When Hf4Ru3Co (Pmmm) (cell parameters taken from Hf4Fe3Co) is calculated with r2SCAN, the DOS near E_F (about ±0.2 eV) is 0.502 states/eV per atom.
We ran PBEsol on CrCo2CuN (P4/mmm) (cell parameters taken from CrCo2PdN) and found that its DOS near E_F (about ±0.2 eV) is 0.881 states/eV per atom, its spin polarization around the Fermi energy is -23.31 %, its largest local spin magnetic moment μ_spin is 1.831 μ_B, its E_MCA (positive: easy axis, negative: easy plane) is -0.048 meV atom⁻¹, its MAE per unit volume (positive for easy-axis anisotropy) is -0.728 MJ/m³ and its orbital contribution to the magnetic moment of the most magnetic element is -0.015 μ_B.
We ran revTPSS on Ti3VC4 (Cmmm) and found that its DOS near E_F (about ±0.2 eV) is 0.316 states/eV per atom.
We ran r2SCAN on SrPdPb3 (I4mm) (cell parameters taken from SrPdSn3) (remark: doubtful) and found that its DOS near E_F (about ±0.2 eV) is 0.300 states/eV per atom.
When NbTi2SSe5 (P3m1) is calculated with MS-PBEl, the DOS near E_F (about ±0.2 eV) is 0.380 states/eV per atom.
We ran rVV10 on CrCo2Ir2ZnGa2 (P4mm) and found that its DOS near E_F (about ±0.2 eV) is 0.517 states/eV per atom, its spin polarization around the Fermi energy is 48.52 % and its largest local spin magnetic moment μ_spin is 1.908 μ_B.
We ran LDA on VSCl (C2/m) (under uniaxial strain of -1.6% in the [010] direction) (remark: doubtful: the average over energy may be far from the value at the Fermi level itself, and can even change the other way) and found that its DOS near E_F (about ±0.2 eV) is 0.689 states/eV per atom.
When A15 V3Au (Pm-3n) (-0.75% biaxial strain in the (111) plane) is calculated with AM05, the DOS near E_F (about ±0.2 eV) is 1.784 states/eV per atom.
We ran r2SCAN on AlB2-type YSi2 (+2% [0001] uniaxial strain, lateral dimensions fixed) and found that its DOS near E_F (about ±0.2 eV) is 0.553 states/eV per atom, its mean Fermi speed is 7.373 10⁵ m/s, its energy difference ΔE with respect to the unstrained lattice is 3.241 meV atom⁻¹ and its applied uniaxial stress (σ > 0 for tension) is 2.728 GPa.
When Nb3Te2 (I4/mmm) is calculated with LDA, the DOS near E_F (about ±0.2 eV) is 0.492 states/eV per atom.
We ran r2SCAN on CaAs (Fm-3m) and found that its DOS near E_F (about ±0.2 eV) is 1.548 states/eV per atom, its mean Fermi speed is 2.917 10⁵ m/s and its total-energy difference E − E_P-62m is 369.7 meV atom⁻¹.
We ran PBEsol on Nb3Pt3Ge2Si (P-62m) and found that its DOS near E_F (about ±0.2 eV) is 0.775 states/eV per atom.
We ran r2SCAN+rVV10 on Mn3Ga2Si (Cmmm) (cell parameters taken from Mn3Al2Si) and found that its DOS near E_F (about ±0.2 eV) is 0.415 states/eV per atom, its spin polarization around the Fermi energy is -22.37 % and its largest local spin magnetic moment μ_spin is 2.729 μ_B.
We ran HSE06 on Ti2Pt3Ni3 (Pmmm) (under uniaxial strain of +1% in the [010] direction) (remark: doubtful: the average over energy may be far from the value at the Fermi level itself, and can even change the other way) and found that its DOS near E_F (about ±0.2 eV) is 0.146 states/eV per atom.
When Sr2In (P-62m) is calculated with PBEsol (remark: doubtful), the DOS near E_F (about ±0.2 eV) is 0.920 states/eV per atom.
When Ba3Pd2Cd2 (Immm) (on the lattice of Ba3Pd2Zn2) is calculated with LDA, the DOS near E_F (about ±0.2 eV) is 0.529 states/eV per atom.